Calculated properties

1. tetragonal Sr2SeTe (space group P4/mmm): RPA@r2SCAN structural energy difference relative to the R-3m form 16.84 meV atom⁻¹
2. cubic Y2Ir6B (space group Fm-3m): optB86b-vdW density of states N(E) averaged over approximately EF ± 0.2 eV 0.461 states/eV per atom